{"compound": "Mg5VO6", "space_group": "C2/m", "system": "neutral Mg vacancy (site 1 of 3), 36-atom cell", "method": "DFT-r2SCAN", "M_tot per cell [μ_B]": 7, "largest atomic spin magnetic moment [μ_B]": 2.008}
{"compound": "PbZrO3", "space_group": "P2_1/c", "system": "point defect P_{O} (next to 3 Zr), 1 in 24", "method": "r²SCAN+rVV10", "M_tot per cell [μ_B]": 1, "largest atomic spin magnetic moment [μ_B]": 0.391}
{"compound": "Sr2CuO2At", "space_group": "R-3m", "system": "point defect Cd_{Cu}, 1 in 4", "method": "DFT-r2SCAN", "M_tot per cell [μ_B]": 1, "largest atomic spin magnetic moment [μ_B]": 0.180}
{"compound": "zinc-blende BeO", "system": "point defect N_{O}, 1 in 27", "method": "DFT-PBEsol", "M_tot per cell [μ_B]": 1, "largest atomic spin magnetic moment [μ_B]": 0.444}
{"compound": "La2NiPtO6", "space_group": "C2/m", "system": "point defect Al_{Ni}, 1 in 4", "method": "DFT-PBEsol", "remark": "not the ground state", "M_tot per cell [μ_B]": 5, "largest atomic spin magnetic moment [μ_B]": 1.306}
{"compound": "Co3NiAl4", "space_group": "P4/mmm", "system": "point defect Cu_{Co} (site 2 of 2), 1 in 12", "method": "DFT-r2SCAN", "remark": "doubtful", "M_tot per cell [μ_B]": 4.311}
{"compound": "Ba2LaTaO6", "space_group": "C2/m", "system": "point defect Sc_{Ta}, 1 in 4", "method": "optB88-vdW", "M_tot per cell [μ_B]": 2, "largest atomic spin magnetic moment [μ_B]": 0.239}
{"compound": "Li5NbO5", "space_group": "C2/c", "system": "neutral Nb vacancy, 44-atom cell", "method": "DFT-r2SCAN", "M_tot per cell [μ_B]": 3, "largest atomic spin magnetic moment [μ_B]": 0.717}
{"compound": "Zn3S2Se", "space_group": "Cmc2_1", "system": "point defect In_{Zn} (site 3 of 3), 16.7% In", "method": "BLYP", "remark": "doubtful", "M_tot per cell [μ_B]": 0.306, "largest atomic spin magnetic moment [μ_B]": 0.078}
{"compound": "Na3Ba3SbBi2", "space_group": "P31m", "system": "Lu substituting for Ba, 1 in 9", "method": "DFT-PBEsol", "remark": "doubtful", "M_tot per cell [μ_B]": 0.500, "largest atomic spin magnetic moment [μ_B]": 0.068}
{"compound": "Cs2RbTiF6", "space_group": "I4/m", "system": "point defect S_{F} (6-fold site), 1 in 18", "method": "DFT-r2SCAN", "M_tot per cell [μ_B]": 2, "largest atomic spin magnetic moment [μ_B]": 0.748}
{"compound": "NiIn2GeO6", "space_group": "R3", "system": "point defect Ni_{Ge}^{0}, 40-atom cell", "method": "DFT-r2SCAN", "M_tot per cell [μ_B]": 8, "largest atomic spin magnetic moment [μ_B]": 1.683}
{"compound": "Zr2Sn3S5Se5", "space_group": "P3m1", "system": "point defect Br_{S} (site 3 of 5), 1 in 15", "method": "r²SCAN+D3(BJ)-ATM", "remark": "doubtful: the moment doesn't fit the electron count, so bands are partly filled on this k-mesh", "M_tot per cell [μ_B]": 0.622, "largest atomic spin magnetic moment [μ_B]": 0.115}
{"compound": "MnTe", "space_group": "I-4m2", "system": "point defect Bi_{Te}, 1 in 16", "method": "TASK", "remark": "doubtful", "M_tot per cell [μ_B]": 1}
{"compound": "AlSb", "space_group": "F-43m", "system": "point defect Cr_{Al}, 1 in 16", "method": "r²SCAN+rVV10", "M_tot per cell [μ_B]": 3, "largest atomic spin magnetic moment [μ_B]": 3.559}
{"compound": "Mg2Cd2SeTe3", "space_group": "C2", "system": "As substituting for Te (site 2 of 3), 1 in 12", "method": "AM05", "remark": "doubtful: the moment doesn't fit the electron count, so bands are partly filled on this k-mesh", "M_tot per cell [μ_B]": 0.847, "largest atomic spin magnetic moment [μ_B]": 0.194}
{"compound": "LiNbO3-type ZnSnO3", "space_group": "R3c", "system": "Cd substituting for Sn, 1 in 8", "method": "r²SCAN+rVV10", "M_tot per cell [μ_B]": 2, "largest atomic spin magnetic moment [μ_B]": 0.236}
{"compound": "SrCaNI", "space_group": "R3m", "system": "point defect Ca_{i}^{0}, 28-atom cell", "method": "r²SCAN+rVV10", "M_tot per cell [μ_B]": 2, "largest atomic spin magnetic moment [μ_B]": 0.171}
{"compound": "CoNi2CuAl4", "space_group": "P4mm", "system": "neutral Cu vacancy, 32-atom cell", "method": "DFT-r2SCAN", "remark": "doubtful", "M_tot per cell [μ_B]": 2.553}
{"compound": "antiperovskite Ca3SnO", "system": "point defect Sb_{Sn}, 1 in 8", "method": "DFT-HSE06", "remark": "doubtful", "M_tot per cell [μ_B]": 1.002}
{"compound": "Zn3PBrI2", "space_group": "Pm", "system": "point defect V_{I}^{0} (3-fold site), 28-atom cell", "method": "DFT-PBEsol", "M_tot per cell [μ_B]": 1, "largest atomic spin magnetic moment [μ_B]": 0.088}
{"compound": "Sr2ScRuO6", "space_group": "R-3", "system": "neutral Sc-on-Sr antisite, 30-atom cell", "method": "r²SCAN+D3(BJ)", "remark": "not the ground state", "M_tot per cell [μ_B]": 8, "largest atomic spin magnetic moment [μ_B]": 1.628}
{"compound": "hexagonal delafossite YCuO2", "system": "point defect Ta_{Y}, 25% Ta", "method": "AM05", "remark": "doubtful", "M_tot per cell [μ_B]": 0.368, "largest atomic spin magnetic moment [μ_B]": 0.243}
{"compound": "wolframite-type NiMoO4", "space_group": "P2/c", "system": "Se substituting for Mo, 1 in 4", "method": "DFT-PBEsol", "remark": "not the ground state", "M_tot per cell [μ_B]": 8, "largest atomic spin magnetic moment [μ_B]": 1.500}
{"compound": "YSeF", "space_group": "P63/mmc", "system": "As substituting for Se, 1 in 8", "method": "DFT-PBEsol", "remark": "doubtful", "M_tot per cell [μ_B]": 0.110, "largest atomic spin magnetic moment [μ_B]": 0.054}
{"compound": "tetragonal ADA (H6AsNO4)", "system": "point defect Sn_{As}, 1 in 4", "method": "r²SCAN+D3(BJ)", "M_tot per cell [μ_B]": 1}
{"compound": "normal spinel MgAl2O4", "system": "point defect Mo_{Mg}, 1 in 8", "method": "DFT-r2SCAN", "remark": "doubtful", "M_tot per cell [μ_B]": 4, "largest atomic spin magnetic moment [μ_B]": 2.350}
{"compound": "Y2HfO5", "space_group": "C2/c", "system": "Ta substituting for Hf, 1 in 4", "method": "DFT-PBEsol", "M_tot per cell [μ_B]": 1, "largest atomic spin magnetic moment [μ_B]": 0.335}
{"compound": "YS2", "space_group": "C2/m", "system": "point defect Zr_{Y}, 1 in 8", "method": "DFT-PBEsol", "remark": "doubtful: the moment doesn't fit the electron count, so bands are partly filled on this k-mesh", "M_tot per cell [μ_B]": 0.702, "largest atomic spin magnetic moment [μ_B]": 0.229}
{"compound": "Pb6S5Se", "space_group": "Pmmm", "system": "point defect Sb_{S} (site 3 of 3), 1 in 10", "method": "N12", "remark": "doubtful", "M_tot per cell [μ_B]": 0.077, "largest atomic spin magnetic moment [μ_B]": 0.011}
{"compound": "Ba3SiO5", "space_group": "I4/mcm", "system": "point defect Pt_{Si}, 1 in 4", "method": "mBEEF", "M_tot per cell [μ_B]": 2.003, "largest atomic spin magnetic moment [μ_B]": 0.787}
{"compound": "Yb4Rh7Sb6", "space_group": "Im-3m", "system": "point defect Co_{Rh} (6-fold site), 1 in 14", "method": "r²SCAN+rVV10", "remark": "doubtful", "M_tot per cell [μ_B]": 1.269}